Calculated properties

monoclinic Ca2YAgSe4 (P2/m, monoclinic) by DFT-PBEsol -> ΔH_f -1.58 eV/atom
Zr6NO (R32) by DFT (r2SCAN) -> a-axis lattice constant 5.656 Å, unit-cell parameter c 31.41 Å
ordered In0.5Al0.5Cl3, two-dimensional (2D) nanosheet by DFT (r2SCAN) -> ionization potential 8.35 eV
Y2IrNi (P4/mmm), neutral Ir-on-Ni antisite, 32-atom cell, from the pure elements by DFT (r2SCAN) -> ΔE_f -1.06 eV
orthorhombic LaY3Si4 (Amm2, orthorhombic) by DFT-PBEsol -> polycrystalline longitudinal sound velocity 5.844 km s⁻¹, polycrystalline transverse sound velocity 3.527 km s⁻¹, elastic-constant Debye temperature T_D 414.4 K
tetragonal Ag2HgGeSe4 (I-42m, tetragonal), (100) surface plane, 14.7 Å film by hybrid DFT (HSE06) -> ionization potential 6.44 eV
monoclinic In2GaP2As (Pm, monoclinic), neutral In vacancy (site 1 of 4), 24-atom cell, from the pure elements by DFT (r2SCAN) (remark: doubtful) -> ΔE_f 4.32 eV
Ti2GaN MAX phase, vanadium substituting for Ga, 1 in 8 by hybrid DFT (HSE06) -> total spin moment m_s of the cell 2.865 μ_B, max. atomic spin moment m_s 2.393 μ_B
orthorhombic Ti3WSi8 (C222, orthorhombic), neutral Ti vacancy (site 1 of 2), 24-atom cell by hybrid DFT (HSE06) -> mean density of states in a window of roughly ±0.4 eV centred on E_F 0.235 states/eV per atom
Cr2O3 (Immm), (010) surface, 3.9 Å film by DFT (r2SCAN) (remark: not the ground state) -> max. atomic spin moment m_s 2.906 μ_B
tetragonal ordered NaBr0.2I0.8 (I4/mmm, tetragonal), Se substituting for I (site 2 of 2), 1 in 12 by GAM -> total spin moment m_s of the cell 1 μ_B, max. atomic spin moment m_s 0.445 μ_B
hexagonal Ti4RuAlN2 (P-6m2, hexagonal), (11-20) surface plane, 4.4 Å film by hybrid DFT (HSE06) (remark: doubtful: it includes the strain energy of another functional's geometry) -> surface energy per unit area 2.47 J/m2
monoclinic ordered GaP0.75As0.25 (Pm, monoclinic), neutral As interstitial, 32-atom cell by hybrid DFT (HSE06) -> computed maximum gap around the Fermi energy 0.420 eV, computed electronic gap between occupied and empty levels 0.420 eV, total spin moment m_s of the cell 1 μ_B, max. atomic spin moment m_s 0.288 μ_B; vs measured: GaP0.75As0.25 (alloy, F-43m): band gap = 2.12 eV (300 K, indirect, single-crystal epitaxial film, optical measurement)
monoclinic TaWS3Se (Pm, monoclinic), neutral interstitial H, 24-atom cell, from the pure elements by r2SCAN+D3(BJ) -> ΔE_f -0.27 eV
rhombohedral Hf2ZnC (R-3m, rhombohedral) by DFT-PBEsol -> bulk modulus K 132 GPa
tetragonal CrCo3 (P4/mmm, tetragonal), Ir substituting for Co (next to 8 Co and 4 Cr), 1 in 24 by DFT (r2SCAN) (remark: doubtful) -> mean density of states in a window of roughly ±0.4 eV centred on E_F 0.898 states/eV per atom, spin polarisation near the Fermi level -40.10 %, total spin moment m_s of the cell 39.68 μ_B, max. atomic spin moment m_s 2.535 μ_B
Hf2Nb2CN2 (Imm2), (100) surface, 11.0 Å film by DFT-PBEsol -> surface energy per unit area 1.84 J/m2
orthorhombic Sr2SnO4 (Pbam, orthorhombic), neutral Sr interstitial, 28-atom cell, from the pure elements by DFT-PBEsol -> ΔE_f 3.10 eV
tetragonal CaAg5F8 (I-4, tetragonal) by DFT (LDA) -> mean density of states in a window of roughly ±0.4 eV centred on E_F 0.481 states/eV per atom
tetragonal Ir4Al (I4/m, tetragonal), (001) surface plane, 9.6 Å film by hybrid DFT (HSE06) -> electron work function 5.29 eV
orthorhombic Sc2S3 (Fddd, orthorhombic), Nb substituting for Sc (site 1 of 2), 1 in 16 by DFT (r2SCAN) -> a-axis lattice constant 7.409 Å, b-axis lattice constant 10.40 Å, unit-cell parameter c 22.00 Å, average distance from the dopant site to its 6 nearest neighbors 2.550 Å, per-atom volume change ΔV/V_0 -0.754 %
trigonal SiP (P-3m1, trigonal), neutral Si vacancy, 36-atom cell, P-rich by r2SCAN+rVV10 (remark: doubtful: it includes the strain energy of another functional's geometry) -> ΔE_f 2.36 eV
HfZrBiSb (P-3m1), (11-20) surface, 4.1 Å film by DFT-PBEsol -> mean density of states in a window of roughly ±0.2 eV centred on E_F 0.716 states/eV per atom
Cs3TeO4F (P-43m), neutral Te vacancy, 36-atom cell by DFT (r2SCAN) -> total spin moment m_s of the cell 6 μ_B, max. atomic spin moment m_s 1.433 μ_B